Rh3Cu2Sb (space group P-3m1) / r2SCAN / width of hyperbolic range: 0.00 eV / mean interband ε2 from 800 to 2500 nm: 31
La4ScGa5 (space group P4/mmm) / r2SCAN / width of hyperbolic range: 0.00 eV / mean interband ε2 from 800 to 2500 nm: 41